[r2SCAN on r2SCAN+rVV10 geometries] bare monoclinic HfO2(-111), surface Hf atom (bonded to 6 O, and to F of the adsorbate; 0.9 Å below the adsorbate-free surface's top heavy atom; one of 3 alike) beside reacted SF4 (split into F3S (on Hf and O) and F (on Hf)), coverage 0.76 per nm² (remark: other products may be lower): net Bader charge of the hafnium atom in the ground state = 2.63 e, QTAIM charge of Hf in the presence of the core hole, including the hole's charge = 2.78 e, difference between the highest and lowest initial-state Hf 4f7/2 shifts of like atoms = 0.33 eV